Simulation summary

ZnHg4Se5 (I-4) / HSE06 hybrid DFT / calculated minimum direct band gap: 0.243 eV
ordered In0.25Al0.75As0.25Sb0.75 (Cm), at 2 gigapascals / QSGW / calculated minimum direct band gap: 1.498 eV
BaPb3O4 (I4mm), in the unit cell of SrPb3O4 / HLE16 / calculated minimum direct band gap: 3.395 eV
CsHgF (P4/nmm) / SCAN / calculated minimum direct band gap: 2.257 eV